Calculated properties

MACE-MPA-0 (machine-learned potential) predicts that Rb substituting for Ba in BaTeSe2 (space group P4mm) (1 in 8) has a substitution energy of 1.81 eV.